Simulation summary

Within r²SCAN on HSE06 geometries, the Ti(Hf)–Mg(Hf) pair in polar orthorhombic HfO₂ (Pca2₁) (charge -1, spin 1/2, about C1 symmetry, nucleus: Hf with 7 O at 2.02 to 2.25 Å, 2.25 Å from the atom with the most spin) (remark: this charge is never the stable one; the electron may be partly the host's own) is found to have an atomic spin population (Voronoi partitioning) of -0.010 electrons.

Si on Y's site next to a vacancy of Y in cubic Y2O3 (Ia-3) (charge -1, spin 1/2, on the Y site with 6 O at a mean 2.28 Å and the Y site with 6 O at a mean 2.28 Å, about C1 symmetry, nucleus: Si with 4 O at 1.65 to 1.69 Å, part of the defect, 3.04 Å from the atom with the most spin) was studied in r²SCAN on HSE06 geometries (remark: this charge is never the stable one), where its atomic spin population (Voronoi partitioning) equals -0.003 electrons.

In on Si's site next to Pt on Si's site in diamond cubic Si (Fd-3m) (charge 0, spin 1/2, about Cs symmetry, nucleus: Si with 4 Si at 2.34 to 2.36 Å, 6.13 Å from the atom with the most spin, mean of 2 alike) was studied in PBEsol on HSE06 geometries, where its atomic spin population (Voronoi partitioning) equals 0.033 electrons.

Within PBEsol on HSE06 geometries, the Sc(Si)–Mg(Si) pair in 4H-SiC (4H polytype, charge 0, spin 3/2, on the hexagonal site of Si and the quasi-cubic site of Si, about Cs symmetry, nucleus: Si with 4 C at 1.85 to 1.89 Å, 3.49 Å from the atom with the most spin, mean of 2 alike) (remark: the ground state is unsure) is found to have an atomic spin population (Voronoi partitioning) of 0.008 electrons.

The point defect Hg(Sn) in rutile SnO₂ (P4₂/mnm) (charge +1, spin 1/2, about C2h symmetry, nucleus: Sn with 6 O at 2.04 to 2.13 Å, 3.88 Å from the atom with the most spin, mean of 2 alike) was studied in PBEsol on HSE06 geometries, where its atomic spin population (Voronoi partitioning) equals 0.000 electrons.

Within PBEsol on HSE06 geometries, the Ta(Zr)–La(Zr) pair in monoclinic ZrO₂ (charge +1, spin 1/2, about C1 symmetry, nucleus: La with 7 O at 2.24 to 2.46 Å, part of the defect, 4.42 Å from the atom with the most spin) (remark: a lower, rearranged state exists) is found to have an atomic spin population (Voronoi partitioning) of 0.021 electrons.

Within DFT-HSE06, the Zn(Al)–Y(Al) pair in AlN (charge +1, spin 1, about C1 symmetry, nucleus: Y with 5 N at 2.14 to 2.86 Å, part of the defect, 2.18 Å from the atom with the most spin) is found to have an atomic spin population (Voronoi partitioning) of 0.043 electrons, a Ns↑ − Ns↓ in the atom's PAW sphere of 0.003 electrons, a p-orbital spin population in the atom's PAW sphere of 0.053 electrons, a d-orbital spin population in the atom's PAW sphere of 0.055 electrons and a f-orbital spin population in the atom's PAW sphere of 0.007 electrons.

Within DD-PBE0 on HSE06 geometries, the Y(Al)–C(O) pair in corundum (Al₂O₃) (charge +3, spin 1/2, about C1 symmetry, nucleus: Y with 9 O at 2.01 to 3.01 Å and 1 C at 2.31 Å, part of the defect, 2.31 Å from the atom with the most spin) is found to have an atomic spin population (Voronoi partitioning) of 0.036 electrons.

Within PBEsol on HSE06 geometries, the Y(Zr)–F(O) pair in HfZrO₄ (Pc) (polar orthorhombic phase, Hf and Zr in alternate (001) planes, charge -1, spin 1/2, on the O site with 1 Hf and 2 Zr at a mean 2.11 Å, about C1 symmetry, nucleus: F with 1 Zr at 2.19 Å, 1 Hf at 2.21 Å and 1 Y at 2.34 Å, part of the defect, 2.19 Å from the atom with the most spin) (remark: this charge is never the stable one) is found to have an atomic spin population (Voronoi partitioning) of 0.015 electrons.

The point defect Cu(Hf) in tetragonal HfSiO₄ (I4₁/amd) (charge -1, spin 1, about C2v symmetry, nucleus: Si with 4 O at 1.61 to 1.63 Å, 2.67 Å from the atom with the most spin) was studied in DFT-HSE06, where its atomic spin population (Voronoi partitioning) equals -0.003 electrons, its Ns↑ − Ns↓ in the atom's PAW sphere equals -0.002 electrons, its p-orbital spin population in the atom's PAW sphere equals -0.002 electrons and its d-orbital spin population in the atom's PAW sphere equals -0.002 electrons.

The S(Ge)–Bi(Ge) pair in Ge (at the measured lattice, charge 0, spin 1/2, about Cs symmetry, nucleus: Ge with 3 Ge at 2.43 to 2.45 Å and 1 Bi at 2.72 Å, 6.18 Å from the atom with the most spin) was studied in PBEsol on HSE06 geometries (remark: this charge is never the stable one; sensitive to the k-mesh), where its atomic spin population (Voronoi partitioning) equals 0.020 electrons.

Within r²SCAN on HSE06 geometries, the Cᵢ–Al(C) pair in diamond (C) (charge 0, spin 1/2, about C1 symmetry, nucleus: C with 3 C at 1.33 to 1.44 Å, part of the defect and with the most spin) is found to have an atomic spin population (Voronoi partitioning) of 0.672 electrons.